DFT results

crystal; symmetry; case; method; remark; result
(0001)-oriented wurtzite ZnO between shorted (111)-oriented gold electrodes; -; 8 cation layers, fcc gold pseudomorphic to the film, single ferroelectric domain, abrupt junctions; RPBE on r²SCAN+rVV10 geometries; "not checked against measurements; an electrode reconstructed; carriers spilled into the film in r2SCAN+rVV10, so barriers and fields reflect a pinned band edge, not the interface"; out-of-plane electric field E_film (negative if opposed to the polarization P) -2.7 MV/cm
Ni₂ZrSn; #225; -; r²SCAN + Boltzmann transport with electron-phonon scattering; this method missed its lab check; "ρ_ph(295 K) 56.3 μΩ·cm; carrier mean free path of the electrons at 295 K, as the ρλ product over the electron-phonon resistivity 2.43 nm"
underdense amorphous InGaZnO₄ of density 5.53 g/cm³; -; O atom (bonded to 3 In at 2.05 to 2.11 Å), quenched structure 3, no defects; r²SCAN; "such values missed their lab check; a learned potential made the glass"; "¹⁷O quadrupole coupling C_Q (eQV_zz/h) 5.06 MHz; asymmetry parameter η of the electric field gradient tensor 0.17"
diamond (C); -; substitutional Re, defect charge -1, concentration 1e20 cm⁻³, carrier-phonon scattering not included; PBEsol (partly with r²SCAN force constants) + T-matrix and Boltzmann transport; "the same calculation in r2SCAN missed its lab check on dopants that give free carriers; from a small supercell, whose images affect the defect strongly"; "average phonon-defect relaxation rate 1/τ at 4 THz, force-constant change only 0.28 ns⁻¹; average phonon-defect relaxation rate 1/τ at 6 THz, force-constant change only 1.5 ns⁻¹; average phonon-defect relaxation rate 1/τ at 8 THz, force-constant change only 5.0 ns⁻¹; average phonon-defect relaxation rate 1/τ at 12 THz, force-constant change only 69 ns⁻¹; average phonon-defect relaxation rate 1/τ at 16 THz, force-constant change only 180 ns⁻¹; average phonon-defect relaxation rate 1/τ at 24 THz, force-constant change only 100 ns⁻¹"
prereaction complex for Al(CH₃)₃(g) + SiH(NH₂)₃(g) → AlH(CH₃)₂(g) + Si(CH₃)(NH₂)₃(g); -; "singlet; second reactant: a molecular model of a hydride on nitride; surface modeled: silicon nitride"; PW6B95-D3(BJ)//ωB97X-D3(BJ); not checked against measurements; H − H(separated reactants) at 298 K -95.2 kJ mol⁻¹
cubic BAs; F-43m; interstitial Ni, neutral, 1e20 defects/cm³; r²SCAN + T-matrix and Boltzmann transport; "this method missed its lab check; rough, as an atom is too loosely held to be harmonic"; "mean phonon-defect scattering rate τ⁻¹ at a frequency of 1.5 THz 150 ns⁻¹; mean phonon-defect scattering rate τ⁻¹ at a frequency of 2 THz 21 ns⁻¹; mean phonon-defect scattering rate τ⁻¹ at a frequency of 3 THz 8.3 ns⁻¹; mean phonon-defect scattering rate τ⁻¹ at a frequency of 4 THz 14 ns⁻¹; mean phonon-defect scattering rate τ⁻¹ at a frequency of 6 THz 29 ns⁻¹; mean phonon-defect scattering rate τ⁻¹ at a frequency of 8 THz 25 ns⁻¹"
rutile GeO₂; -; Cu atom occupying a Ge lattice site, charge -1, spin 1, about D2h symmetry, nucleus: O with 3 Ge at 1.89 Å, 4.35 Å from the atom with the most spin, mean of 2 alike; PBEsol on HSE06 geometries; -; "¹⁷O hyperfine coupling (A_xx + A_yy + A_zz)/3 -5.51 MHz; ¹⁷O dipolar hyperfine coupling T (A∥ = a_iso + 2T) -1.73 MHz; ¹⁷O quadrupole coupling constant 7.85 MHz; Voronoi spin population of the atom 0.019 electrons"
[Ru(NH₃)₃(H₂O)₃]²⁺(aq); -; octahedral, spin multiplicity 1; B3LYP-D4/C-PCM with no outer waters; -; "O–H bond length of the H with the most positive partial charge 0.971 angstrom; ZPE correction 504.2 kJ mol⁻¹; CN(Ru) 6"
hcp Ru(0001) / 6 atomic planes of Ta-terminated anti-CdI2-type Ta2N(0001) / hcp Ru(0001) junction; -; bottom/middle/top, surface cell ratio 9:7:9, ε_max = 0.2%, in-plane rotation of close-packed rows between adjacent crystals 19° (lower interface), 19° (upper interface); r²SCAN; "this method missed its lab check; an idealized interface"; W_adh (Ta₂N/upper Ru) 5.54 J/m^2
tricarbonyl(2,3-dimethylbutadiene)ruthenium adsorbed on Si0.5Ge0.5(100)-(2×1), with one H on each dimer atom; -; molecular adsorption, coverage 0.82 nm⁻²; rev-vdW-DF2//r²SCAN+rVV10; "not checked against measurements; one random arrangement of the alloy"; adsorption energy E_ads (negative = exothermic) -0.52 eV
chlorine substituted for aluminum at the coincidence interface of Al₃Sc(111) and oxygen-terminated alpha-quartz SiO₂(0001); -; area per solute 0.87 nm², supercell with 3:4 surface cells, rotation angle 30°, in-plane strains in SiO₂ of 1.7% and 1.7%; RPBE; "not checked against measurements; an idealized interface, with no sites tried inside the SiO2; the partner has distorted; a lower structure may exist"; solute segregation energy to the energetically preferred site from a substitutional site in bulk Al₃Sc (negative if bound) -3.49 eV
amorphous In-Ga-Zn oxide (In:Ga:Zn = 2:1:1); -; "O atom (bonded to 3 In; 3.68 Å from the defect) at interstitial H (charge +1; as a hydroxyl; nearest metals Ga at 2.5 Å, In at 2.6 Å, In at 2.6 Å, Zn at 2.8 Å and In at 2.9 Å)"; r²SCAN; "not checked against measurements; a learned potential made the glass; without the cell's charged background, about 0.2 eV higher per unit of positive charge; with the core hole its sign may differ"; "ΔE_B(O 1s, initial state) with respect to the pristine-film O average -0.34 eV; initial-state O 1s core-level shift (CLS) from the same atom's binding energy in the pristine structure -0.08 eV"